{"compound": "ordered Ga0.4Al0.6N", "space_group": "Imm2", "method": "DFT-PBEsol", "directional harmonic mean hole mass ⟨1/m_h*⟩⁻¹ [m_0]": 0.798, "modulus of rigidity (Hill average) [GPa]": 113.7, "VRH Young's modulus [GPa]": 286.0, "Poisson's ratio (Hill)": 0.258, "calculated Vickers hardness (empirical relation) [GPa]": 17.17}
{"compound": "CdMg2SO2", "space_group": "Cm", "method": "DFT-HSE06", "directional harmonic mean hole mass ⟨1/m_h*⟩⁻¹ [m_0]": 0.666}
{"compound": "Tl2HfZrS4Cl2", "space_group": "Pm", "method": "DFT-r2SCAN", "remark": "doubtful", "directional harmonic mean hole mass ⟨1/m_h*⟩⁻¹ [m_0]": 0.958}
{"compound": "TlTaF6", "space_group": "R-3", "method": "DFT-PBEsol", "remark": "doubtful", "directional harmonic mean hole mass ⟨1/m_h*⟩⁻¹ [m_0]": 0.916}
{"compound": "Cd4Sb3AsBr4", "space_group": "Cm", "method": "HSE06+D3(BJ)", "directional harmonic mean hole mass ⟨1/m_h*⟩⁻¹ [m_0]": 0.639}
{"compound": "InB3N4", "space_group": "P-43m", "method": "GFN1-xTB (tight binding)", "directional harmonic mean hole mass ⟨1/m_h*⟩⁻¹ [m_0]": 1.077, "modulus of rigidity (Hill average) [GPa]": 123.6, "VRH Young's modulus [GPa]": 318.3, "C11 [GPa]": 382.3, "C12 [GPa]": 182.7}
{"compound": "CdSbO2F", "space_group": "P21/m", "method": "DFT (LDA)", "directional harmonic mean hole mass ⟨1/m_h*⟩⁻¹ [m_0]": 0.842}
{"compound": "SnPt2Se6", "space_group": "C2/m", "method": "r2SCAN+rVV10", "directional harmonic mean hole mass ⟨1/m_h*⟩⁻¹ [m_0]": 0.490, "modulus of rigidity (Hill average) [GPa]": 24.15, "VRH Young's modulus [GPa]": 60.73, "Poisson's ratio (Hill)": 0.257}